Simulation summary

transition-state theory on rev-vdW-DF2//r2SCAN+rVV10 (no better than guessing on published processes) gives the initial uptake of dicarbonyl(methylcyclopentadienyl)(nitrosyl)molybdenum with no inhibitor on bare Mo(110) against β-Si3N4(0001) with OH and NH densities of 6.0 and 6.0 nm⁻² (precursor partial pressure 10 Pa) (remark: this method missed its lab check on sticking probabilities; first steps on ideal surfaces, not a film's selectivity; the slab has a lower form; this approach missed its lab check on selectivity; uptake on Mo(110) may be too high; uptake on hydroxylated Si3N4 may be too high) a log10(rate on Mo(110) / rate on hydroxylated Si3N4) at 150 °C of 16.4, a log10(rate on Mo(110) / rate on hydroxylated Si3N4) at 250 °C of 14.4 and a log10(rate on Mo(110) / rate on hydroxylated Si3N4) at 350 °C of 13.0.